DFT results

cubic Cs2OsCl6 (Fm-3m, #225) was studied in r²SCAN+rVV10, where its minimum osmium–chlorine bond distance d_min equals 2.35 Å and its minimum cesium–chlorine bond distance d_min equals 3.58 Å.